Calculated properties

r²SCAN+rVV10 predicts that tungsten replacing molybdenum (WMo) in Mo2CrMn3 (R-3m) (1/8 substitution) (remark: doubtful) has a density of states within about 0.4 eV of the Fermi level of 0.907 states/eV per atom, a spin polarisation near the Fermi level of -8.33 %, a net spin moment of the cell of 20.28 μB and a largest spin moment on one atom of 2.363 μB. HSE06 gives magnesium replacing tin (MgSn) in chalcopyrite cadmium tin diarsenide (1/8 substitution) a computed widest gap near the Fermi level of 0.339 eV and a computed gap between filled and empty levels of 0.000 eV. In experiments on undoped CdSnAs2 (chalcopyrite, I-42d), the band gap is 0.26 eV (0 K). HISS gives the (100) surface of Ba2InO3Cl (P4/nmm) (8.4 Å film) a computed smallest direct gap of 3.848 eV. r2SCAN gives Li9SbAs2 (Immm) a mean distance from As to its 8 nearest neighbours of 2.668 Å. r2SCAN gives cadmium replacing niobium (CdNb) in NbAu2 (P6/mmm) (1/9 substitution) a lattice constant a of 4.676 Å, a lattice constant c of 2.760 Å, a mean distance from the doped site to its 14 nearest neighbours of 3.024 Å and a change in volume per atom of 1.222 %. PET-OMat-S (machine-learned potential) predicts that zinc replacing gold (ZnAu) (11-fold site) in MgAu7Al2 (Fmmm) (1/21 substitution) has a substitution energy of 0.4 eV. HSE06 predicts that niobium replacing nickel (NbNi) in BaNiO3 (barium nickel trioxide) (P6_3mc) (1/6 substitution) (remark: doubtful) has a computed widest gap near the Fermi level of 1.510 eV. PBEsol gives Cu3AgCd2Si2S4Te4 (C2) a volume of 23 Å³ per atom. EAM (force field) gives Fe4Co3PtNi2 (P4mm) an elastic constant C44 of 119.8 GPa, a Poisson's ratio (Hill average) of 0.346, a longitudinal speed of sound in a polycrystal of 5.075 km/s, a transverse speed of sound in a polycrystal of 2.464 km/s and an elastic Debye temperature of 365.5 K. r²SCAN+SOC gives copper replacing gold (CuAu) in PdAuAg6 (P-6m2) (1/6 substitution) a substitution energy of 0.6 eV. MACE-MPA-0+D3(BJ) (machine-learned potential) predicts that an atomically thin sheet of Mg2VI6 (C2/m) (2L) has a cleavage energy of 0.2 J/m². r²SCAN+SOC gives aluminum replacing silicon (AlSi) (next to 1 Fe, 7 Hf and 1 Si) in Hf2FeSi2 (C2/m) (1/12 substitution) (remark: doubtful: it includes the strain energy of another functional's geometry) a substitution energy of 1.1 eV. HSE12s predicts that Ir2Ni5Ga (Fmmm) has a computed band gap of 0.0 eV. N12 predicts that beryllium replacing silicon (BeSi) in Bi4Si3O12 (bismuth orthosilicate) (I-43d) (1/6 substitution) has a net spin moment of the cell of 1.989 μB and a largest spin moment on one atom of 0.164 μB. PBEsol gives PtAl3InGa (I212121) a volume of 19 Å³ per atom. HSE12 gives aluminum replacing germanium (AlGe) (site 3 of 7) in Sn3Ge7Si2 (Cm) (1/21 substitution) a density of states within about 0.4 eV of the Fermi level of 0.105 states/eV per atom. PBEsol predicts that a neutral N vacancy (site 1 of 4) in Ta3W3C2N4 (P3m1) (48-atom cell) has a density of states within about 0.4 eV of the Fermi level of 0.236 states/eV per atom. PBEsol predicts that a neutral hydrogen interstitial defect (H_i) in AlGa (R-3m) (32-atom supercell under -1.5% (0001) biaxial strain ({111} of the parent cubic lattice)) has a largest shift of a host atom of 0.214 Å. PBEsol gives a neutral In vacancy (site 1 of 4) in In2GaP2As (Pm) (24-atom cell) (remark: doubtful) a net spin moment of the cell of 0.220 μB and a largest spin moment on one atom of 0.071 μB. WC predicts that a (0001) slab of NiCu2 (P-3m1) (18.4 Å thin film) has a density of states within about 0.2 eV of the Fermi level of 0.609 states/eV per atom. HSE06 predicts that a neutral In interstitial in SrInBi2 (P4/mmm) (32-atom cell) has a density of states within about 0.4 eV of the Fermi level of 0.394 states/eV per atom. r2SCAN predicts that Nb2Au (P4/nmm) has a computed band gap of 0.0 eV. r2SCAN gives a (0 1 0) slab of MgMnF4 (C2/c) (10.8 Å thin film) a surface energy of 0.5 J/m². PBEsol gives iridium replacing osmium (IrOs) in UOs3B2 (P6/mmm) (x_Ir = 5.56%) a lattice constant a of 5.516 Å, a lattice constant c of 2.945 Å, a mean distance from the doped site to its 4 nearest neighbours of 2.175 Å and a change in volume per atom of 0.068 %.